crystal, symmetry, case, theory, result
Li6MgF8, "Fm-3m, cubic", "(110) plane strained biaxially by +2%, remaining dimensions unchanged", DFT-PBEsol, mean distance to the closest neighbouring atom 2.009 Å; minimum first-shell coordination distance d_min of F 1.949 Å; maximum first-shell F–neighbour separation r_max 2.092 Å
Zn2SnSiO6, "R3, rhombohedral", applied [0001]–[1-100] shear of +3.38%, DFT-PBE, mean distance to the closest neighbouring atom 1.881 Å; minimum first-shell coordination distance d_min of Zn 1.986 Å; maximum first-shell Zn–neighbour separation r_max 2.022 Å
LiNbO3 (LN), "C2/m, monoclinic", "+1% strain along the [010] axis, no transverse cell relaxation", DFT-PBEsol, mean distance to the closest neighbouring atom 1.965 Å; minimum first-shell coordination distance d_min of Li 2.027 Å; maximum first-shell Li–neighbour separation r_max 2.082 Å
Ag2CuSn, "P21/m, monoclinic", "+1% strain along the [001] axis, no transverse cell relaxation", DFT-PBEsol, mean distance to the closest neighbouring atom 2.745 Å; minimum first-shell coordination distance d_min of Cu 2.702 Å; maximum first-shell Cu–neighbour separation r_max 3.055 Å
BAlAsSb, "Pmm2, orthorhombic", "+1.5% strain along the [010] axis, no transverse cell relaxation", DFT-PBEsol, mean distance to the closest neighbouring atom 2.294 Å; minimum first-shell coordination distance d_min of As 2.206 Å; maximum first-shell As–neighbour separation r_max 2.448 Å
Hg2SeTe, "P-4m2, tetragonal", applied [110]–[001] shear of +1.8%, DFT-PBE, mean distance to the closest neighbouring atom 2.770 Å; minimum first-shell coordination distance d_min of Te 2.849 Å; maximum first-shell Te–neighbour separation r_max 2.862 Å
RuCo, "R-3m, rhombohedral", at the lattice parameters of RuIr, DFT-PBEsol, mean distance to the closest neighbouring atom 2.597 Å; average nearest-neighbor distance at the 12-coordinate Co site 2.674 Å
Ta (tantalum metal), "Im-3m, cubic", "(110) plane strained biaxially by +4.5%, remaining dimensions unchanged", DFT-r2SCAN, mean distance to the closest neighbouring atom 2.909 Å; minimum first-shell coordination distance d_min of Ta 2.909 Å; maximum first-shell Ta–neighbour separation r_max 2.994 Å
VNi3Te8, -, "2D form, biaxial in-plane strain ε = +1.5%", DFT-PBEsol, mean distance to the closest neighbouring atom 2.553 Å; vertical distance between the top and bottom atoms 3.271 Å; minimum first-shell coordination distance d_min of Ni 2.520 Å; maximum first-shell Ni–neighbour separation r_max 2.581 Å
SiGe, "Pmma, orthorhombic", "(100) plane strained biaxially by +2.4%, remaining dimensions unchanged", DFT-PBE, mean distance to the closest neighbouring atom 2.448 Å; minimum first-shell coordination distance d_min of Ge 2.481 Å; maximum first-shell Ge–neighbour separation r_max 2.500 Å
CdZn5O6, "P3m1, trigonal", "(0001) plane strained biaxially by +1%, remaining dimensions unchanged", DFT-PBE, mean distance to the closest neighbouring atom 2.025 Å; minimum first-shell coordination distance d_min of Cd 2.177 Å; maximum first-shell Cd–neighbour separation r_max 2.261 Å
Ru4IrNi3, "Fmm2, orthorhombic", "(010) plane strained biaxially by -3%, remaining dimensions unchanged", DFT-PBEsol, mean distance to the closest neighbouring atom 2.521 Å; minimum first-shell coordination distance d_min of Ir 2.540 Å; maximum first-shell Ir–neighbour separation r_max 2.578 Å